{"compound": "β-Si3N4(0001) surface with 6.0 NH2 groups and 6.0 NH groups per nm²", "system": "etch step (*N)2(*NH)Ge(NH2) + HF(g) → (*N)2(*NH)GeF + NH3(g) (HF replacing NH2; Ge in place of the reacting Si atom), 1.50 nm² cell", "method": "r2SCAN+rVV10", "remark": "this method missed its lab check on barriers; a higher saddle may lie on the way; the saddle covers only a later part of the step; the saddle covers only part of the step", "backward barrier from the surface-bound products [eV]": 1.09}
{"compound": "Si dangling bond back-bonded to two Si and one O near the interface of the HfO2/SiO2/Si(001) stack", "system": "0.6 Å into the Si from interface 1, the upper (001) face of Si against SiO2, total charge 0, reaction: Si• + NH3 → Si-NH2 + H", "method": "HISS", "remark": "one path at one site in one model; the bonds that change differ from those named; the released atom ends up bonded, not free; may include a change elsewhere in the stack; the products have a lower arrangement; not checked against measurements", "reverse activation energy [eV]": 1.07}
{"compound": "clean Ge(001)-(2×1) under −3.0% biaxial strain", "system": "reaction BH3(g) → BH2* + H* (dissociative adsorption) at the two atoms of one dimer (bare Ge and bare Ge), 2.41 nm² cell", "method": "r2SCAN+rVV10", "remark": "this method missed its lab check on barriers; other bonds change too", "reverse activation energy [eV]": 0.15}
{"compound": "threefold-coordinated Ga with a dangling bond, bonded to two As and one O, near the interface of Al2O3 on the Ga-terminated GaAs(001) surface", "system": "0.8 Å into the GaAs from interface 1, the upper cation-terminated (001) face of GaAs against Al2O3, total charge +1, reaction: Ga-H + H in a bond of the channel → bare Ga + H2", "method": "HISS", "remark": "one path at one site in one model; the bonds that change differ from those named; not checked against measurements", "reverse activation energy [eV]": 1.26}
{"compound": "dangling bond of C3≡Si• type near the SiO2/4H-SiC(11-20) interface", "system": "0.8 Å into the 4H-SiC from interface 2, total charge +1, reaction: Si-H + H in a bond of the channel → bare Si + H2", "method": "HISS", "remark": "one path at one site in one model; an end point may not be fully relaxed; a higher saddle may be missing; more than one step, with one saddle converged; the same calculation in HSE06 missed its lab check", "reverse activation energy [eV]": 1.21}
{"compound": "GaN(0001), with three Cl for every four top Ga atoms", "system": "etch step *GaCl + *N + HF(g) + H2O(g) → *GaCl-F + *N-H + H2O(g) (HF splitting its H-F bond over GaCl and N, with H2O as the proton's relay), at a site where one N atom starts bonded to Ga at 1.93, Ga at 1.94, Ga at 1.95, Ga at 1.98 Å, 1.05 nm² cell", "method": "r2SCAN+rVV10", "remark": "not checked against measurements; a higher saddle may lie on the way; other bonds change too; the polar slab has an unscreened field; the product isn't quite the equation's; the saddle covers only a later part of the step; the saddle covers only part of the step", "backward barrier from the adsorbed product state [eV]": 0.90}
{"compound": "amorphous HfO2 surface bearing 6.7 OH groups per nm²", "system": "reaction O-H* + MoO2Cl2 → O-MoO2Cl* + HCl (first ligand exchange), 1.19 nm² cell", "method": "r2SCAN+rVV10", "remark": "this method missed its lab check on barriers; one patch of a glass that a learned potential made; other bonds change too; the saddle may be that of another motion", "backward barrier from the adsorbed products [eV]": 0.30, "energetic span δE, max(E_j − E_i) with state j after state i, desorption included [eV]": 1.41}
{"compound": "regular O site near the interface between amorphous InGaZn4O7 and amorphous Al2O3 on top of it", "system": "1.9 Å into the amorphous Al2O3 from interface 1, total charge +1, reaction: O-H → H on another O, sought towards the channel's middle", "method": "HISS", "remark": "one path at one site in one model; the products have a lower arrangement; not checked against measurements", "reverse activation energy [eV]": 0.77, "reaction energy [eV]": 0.99}
{"compound": "Si(110) with H termination away from the reaction site", "system": "reaction GeH3* + H* → GeH2* + H2(g) (elimination from an adsorbed fragment; the group's H leaves with the other site's H) at two bonded surface atoms (Ge-GeH3 and Ge-H), 1.25 nm² cell", "method": "RPBE//r2SCAN+rVV10", "remark": "not checked against measurements; may be too high, as the path was followed without spin; the path's product lies well above the lowest", "backward barrier from the adsorbed products [eV]": 0.32}
{"compound": "Si dangling orbital (•Si≡Ge2Si) in the near-interface region of HfO2/SiO2 on (001)-oriented Si0.75Ge0.25 strained to the Si lattice", "system": "0.6 Å into the Si0.75Ge0.25 from interface 4, the lower (001) face of Si0.75Ge0.25 against SiO2, total charge 0, reaction: Si-H → bare Si + H on a nearby anion", "method": "r²SCAN", "remark": "one path at one site in one model; the products have a lower arrangement; the same calculation in HSE06 missed its lab check", "reverse activation energy [eV]": 0.38, "reaction energy [eV]": 1.94}
{"compound": "near-interfacial Si DB (back bonds to 2 O and 1 Si) in the SiO2/Si0.75Ge0.25(110) structure with Si0.75Ge0.25 constrained in-plane to the Si lattice", "system": "1.4 Å into the amorphous SiO2 from interface 1, total charge 0, reaction: Si• + NH3 → Si-NH2 + H", "method": "r²SCAN", "remark": "one path at one site in one model; the released atom ends up bonded, not free; an end point may not be fully relaxed; more than one step, with one saddle converged; the path dips below its end; not checked against measurements", "reverse activation energy [eV]": 0.70}
{"compound": "near-interface N dangling bond with mixed back bonds (two Si, one Ga) for Si3N4 on polar-oriented GaN", "system": "1.3 Å into the amorphous Si3N4 from interface 1, the Ga face, (0001), of GaN against Si3N4, total charge +1, reaction: N-H + H on an anion → bare N + H2", "method": "HSE06", "remark": "one path at one site in one model; the bonds that change differ from those named; the end is hardly a minimum; more than one step, with one saddle converged; a lower spin state wasn't relaxed; no saddle lies above both ends; not checked against measurements", "reverse activation energy [eV]": 0.00}
{"compound": "silanol-terminated alpha-cristobalite SiO2 (101) surface, 4.9 OH nm⁻², all single silanols", "system": "etch step (*NH)2(*O)SiF + HF(g) + HF(g) → (*NH)(*O)SiF2···*NH2 + HF(g) (HF adding across the Si-N back bond, with a second HF as the proton's relay; NH in place of two of the site's O neighbours), 1.63 nm² cell", "method": "ωB97M-V//r2SCAN+rVV10 with a CCSD(T) cluster correction", "remark": "r2SCAN+rVV10 missed its lab check on barriers; a higher saddle may lie on the way; the saddle covers only a later part of the step; the saddle covers only part of the step", "backward barrier from the adsorbed product state [eV]": 0.48}
{"compound": "near-interface N dangling bond with mixed back bonds (two Si, one Al) for Si3N4 on polar-oriented Al0.25Ga0.75N", "system": "1.2 Å into the amorphous Si3N4 from interface 1, the metal face, (0001), of Al0.25Ga0.75N against Si3N4, total charge 0, reaction: N• + H2 → N-H + H", "method": "HSE06", "remark": "one path at one site in one model; the released atom ends up bonded, not free; an end point may not be fully relaxed; more than one step, with one saddle converged; the path dips below its end; not checked against measurements", "reverse activation energy [eV]": 0.71}
{"compound": "N3≡Ga• dangling bond near the SiO2/GaN(1-100) interface", "system": "0.7 Å into the GaN from interface 2, total charge 0, reaction: Ga• + H2 → Ga-H + H", "method": "r²SCAN", "remark": "one path at one site in one model; a doubtful saddle; no saddle lies above both ends; the end was held apart, and is no minimum; not checked against measurements", "reverse activation energy [eV]": 0.00}
{"compound": "regular O site near the interface between amorphous In2O3 and amorphous HfO2 on top of it", "system": "5.5 Å into the amorphous HfO2 from interface 2, total charge +1, reaction: O-H → H on another O, sought towards the channel's middle", "method": "HSE06", "remark": "one path at one site in one model; not checked against measurements", "reverse activation energy [eV]": 0.12}
{"compound": "surface-fluorinated β-Ga2O3(010), 11.6 F nm⁻²", "system": "ligand transfer F* + SiCl4 → Cl* + SiFCl3, which hands Cl to a top Ga atom (originally bonded to 3 F and 2 O; already with 2 Cl in place of as many F), 1.37 nm² cell", "method": "rev-vdW-DF2//r2SCAN+rVV10", "remark": "r2SCAN+rVV10 missed its lab check on barriers; other bonds change too; the surface is metastable, as it has a lower form", "backward barrier from the adsorbed product state [eV]": 2.28}
{"compound": "AlN(0001), with three F for every four top Al atoms", "system": "etch step *AlF2 + HF(g) → *AlF2-F + H (on 1 N) (HF splitting its H-F bond), 1.00 nm² cell", "method": "r2SCAN+rVV10", "remark": "not checked against measurements; other bonds change too; the polar slab has an unscreened field; the product isn't quite the equation's", "reverse activation energy [eV]": 0.83}
{"compound": "regular O site near the interface between amorphous InGaZnO4 and amorphous HfO2 on top of it", "system": "0.7 Å into the amorphous HfO2 from interface 2, total charge +1, reaction: O-H → H on another O, sought towards the channel's middle", "method": "HISS", "remark": "one path at one site in one model; not checked against measurements", "reverse activation energy [eV]": 0.73}
{"compound": "missing O atom near the interface of amorphous Al2O3 with amorphous In3GaZn2O8", "system": "6.7 Å into the amorphous In3GaZn2O8 from interface 2, total charge +2, reaction: H in the O vacancy + H on a nearby anion → the vacancy + H2", "method": "HISS", "remark": "one path at one site in one model; an end point may not be fully relaxed; the end differs between HSE06 and r2SCAN; not checked against measurements", "reverse activation energy [eV]": 0.62, "reaction energy [eV]": -0.34}
{"compound": "clean (10-10) surface of GaN", "system": "reaction NH3(g) → NH2* + H* (dissociative adsorption; NH2 goes to the Al atom and H to the N atom) at two bonded surface atoms (bare Al and bare N), 1.32 nm² cell", "method": "HSE06-D3(BJ)//r2SCAN+rVV10", "remark": "r2SCAN+rVV10 missed its lab check on barriers; a state may be no true minimum", "reverse activation energy [eV]": 1.16}
{"compound": "O vacancy close to the o-Hf0.5Zr0.5O2(100)/a-SiO2 heterointerface", "system": "0.7 Å into the orthorhombic Hf0.5Zr0.5O2 from interface 1, total charge 0, reaction: the O vacancy + H2 → 2 H on its cations", "method": "RPBE", "remark": "one path at one site in one model; the H2 is bound to the site; a doubtful saddle; no saddle lies above both ends; more than one step, with one saddle converged; not checked against measurements", "reverse activation energy [eV]": 1.82}
{"compound": "missing O atom near the interface of amorphous ZrO2 with amorphous Al2O3", "system": "0.1 Å into the amorphous Al2O3 from interface 1, total charge 0, reaction: the O vacancy + H2 → 2 H on its cations", "method": "r²SCAN", "remark": "one path at one site in one model; the H2 is bound to the site; a doubtful saddle; no saddle lies above both ends; not checked against measurements", "reverse activation energy [eV]": 1.38}
{"compound": "fluorinated w-ZnO(10-10) (11.9 F/nm²)", "system": "ligand transfer F* + Si(CH3)3(NMe2) → NMe2* + SiF(CH3)3, which hands NMe2 to a top Zn atom (originally bonded to 4 F and 1 O), 1.34 nm² cell", "method": "rev-vdW-DF2//r2SCAN+rVV10", "remark": "r2SCAN+rVV10 missed its lab check on barriers; a higher saddle may lie on the way; a spin crossing wasn't calculated; its electronic state is in doubt; the barrier may be largely the molecule's release from another site; the path was followed in a higher electronic state; the surface is metastable, as it has a lower form", "backward barrier from the adsorbed product state [eV]": 0.66}